Calculated properties

ZrV3Si4 in Pm was studied in PBE, where its avg. NN distance at the V site (7 neighbors) equals 2.567 Å.